First-principles data

Crystal & Case & Functional & Remark & Optical effective mass of the valence-band holes [m₀] & Bare plasma energy [eV] \\
\hline
diamond (Fd-3m) with B on 0.781% of the C sites (1.4×10²¹ cm⁻³) & periodic array of neutral dopants, at the undoped r2SCAN lattice, no spin-orbit coupling & HSE06 on r²SCAN geometries & this method missed its lab check & 0.506 & 1.94 \\
c-Si (Fd-3m) containing 1.5×10²¹ Be atoms per cm³ on lattice sites (3.12 at.%) & neutral dopants arranged periodically, fixed undoped r2SCAN cell, without spin-orbit interaction & r2SCAN & the same calculation in HSE06 missed its lab check & 0.440 & 3.12 \\
Be-substituted cubic BN (F-43m) ([Be] = 5.3×10²¹ cm⁻³, 6.25% of B sites) & neutral dopants arranged periodically, fixed undoped r2SCAN cell, without spin-orbit interaction & TASK on r²SCAN geometries & the same calculation in HSE06 missed its lab check & 0.774 & 3.08 \\
γ-InSe:As (R3m) with 6.25% of Se replaced by As (1.1 × 10^21 cm^-3) & bulk layered material, dopants in the neutral charge state, periodically repeated, on the site beside 3 In below the midplane of its layer (along z), pristine-host r2SCAN+rVV10 cell, 3m point symmetry, without SOC & HSE06 on r²SCAN+rVV10 geometries & this method missed its lab check; another form is close in energy, and other methods may prefer it; the mass is rough, as the band is strongly mixed & 0.646 & 1.51 \\
CdTe (F-43m) with Sb on 3.12% of the Te sites (4.5×10²⁰ cm⁻³) & periodic array of neutral dopants, at the undoped r2SCAN+rVV10 lattice, no spin-orbit coupling & HSE06 on r²SCAN geometries & this method missed its lab check; the mass is rough, as the band is strongly mixed & 0.596 & 1.02 \\
bulk AlAs (F-43m) in which 3.12% of the arsenic sites are occupied by germanium (impurity density 6.8×10²⁰ cm⁻³) & neutral dopants arranged periodically, fixed undoped r2SCAN cell, without spin-orbit interaction & TASK on r²SCAN geometries & the same calculation in HSE06 missed its lab check; the mass is rough, as the band is strongly mixed & 0.558 & 1.30 \\
GaSb (F-43m) with C on 3.12% of the Sb sites (5.5×10²⁰ cm⁻³) & periodic array of neutral dopants, at the undoped r2SCAN+rVV10 lattice, no spin-orbit coupling & LAK on r²SCAN geometries & the same calculation in HSE06 missed its lab check & 0.335 & 1.50 \\